Formula	Symmetry	Case	Method	Result
Nb₉Ta₇	Pm3̄m	neutral tantalum vacancy defect (site 2 of 3), 32-atom cell, Nb-rich growth conditions	DFT-PBEsol	E_form 2.50 eV
(001) NiCo₅Mn₆ surface	Immm	film 18.0 angstroms in thickness	DFT-r2SCAN	electronic DOS in a window of about ±0.2 eV centered on the Fermi energy 0.686 states/eV per atom; spin polarisation near the Fermi level 61.24 %; largest local spin magnetic moment μ_spin 3.730 Bohr magnetons
(100) Ga₂NiRuLa surface	P4/nmm	film 6.5 angstroms in thickness	DFT-HSE06	calculated E_gap 0.00 eV
Mo₂W₃Ta₃	Amm2	-	DFT-PBEsol	electronic DOS in a window of about ±0.4 eV centered on the Fermi energy 0.557 states/eV per atom
(110) CdSr₂Sb₂ surface	Cmc2₁	film 9.1 angstroms in thickness	DFT-HSE06	E_surf 0.73 J m-2
(110) Al₂CuNi surface	Fm3̄m	film 8.2 angstroms in thickness	DFT-PBEsol	calculated E_gap 0.00 eV
(100) BiPdCa surface	Pnma	film 7.4 angstroms in thickness	DFT-r2SCAN	E_surf 0.88 J m-2
(112̄0) CsBr₃ surface	R3̄m	film 6.4 angstroms in thickness	DFT (LDA)	electron affinity 4.82 eV